formula & symmetry & functional & result & experiment \\
\hline
Yb3Al5O12 garnet & - & r²SCAN & density ρ 6.64 g/cc; energy relative to competing phases -37 meV/atom; cohesion energy 6.32 eV/atom & density = 6.62 g/cm³ (garnet) \\
GdPb3 & #221 & r²SCAN & density ρ 11.23 g/cc; energy relative to competing phases 5 meV/atom; cohesion energy 3.50 eV/atom; electronic density of states at the Fermi level N(E_F) 0.70 per eV per atom & - \\